DFT results

When one H substituting for O in amorphous In-W-Zn oxide (In:W:Zn = 3:1:2) (q = +1, H–In = 1.75 Å, nearest O at 2.61 Å from H) is calculated with DFT (r2SCAN) (remark: a learned potential made the glass; this method's wavenumbers just missed their lab check), the highest harmonic vibrational frequency of H is 1648 cm⁻¹ and the H Bader charge is -0.39 e.

When H_i in amorphous SnO₂ (charge: -1, H–Sn bonds: 1.72 Å and 2.00 Å, nearest O to H: 2.21 Å) is calculated with DFT (r2SCAN) (remark: a learned potential made the glass; this method's wavenumbers just missed their lab check), the highest harmonic vibrational frequency of H is 1972 cm⁻¹ and the H Bader charge is -0.41 e.